{"compound": "orthorhombic Ti3VAl2", "space_group": "Cmmm, No. 65", "method": "r²SCAN", "electric field gradient (EFG) Vzz at vanadium nuclei [×10²¹ V/m²]": 1.55, "electric field gradient asymmetry η at the vanadium nucleus": 0.18, "magnitude of the V quadrupole coupling constant [MHz]": 1.95, "highest-frequency V NQR line [MHz]": 0.416}
{"compound": "monoclinic La6RuIr2", "space_group": "P21/c, No. 14", "method": "r²SCAN", "density of states at the Fermi level [per eV per atom]": 0.85}
{"compound": "hexagonal HfZrP2", "space_group": "P-6m2, No. 187", "method": "r²SCAN", "Fermi-level density of states g(EF) in the presence of SOC [per eV per atom]": 0.29, "cohesive energy including spin-orbit coupling [eV atom⁻¹]": 6.09}
{"compound": "monoclinic CsBi(CO3)2", "space_group": "C2/c, No. 15", "method": "r²SCAN", "magnitude of the Bi quadrupole coupling constant [MHz]": 258, "highest-frequency Bi NQR line [MHz]": 42.9, "electric field gradient (EFG) Vzz at carbon nuclei [×10²¹ V/m²]": 3.70, "electric field gradient asymmetry η at the carbon nucleus": 0.51}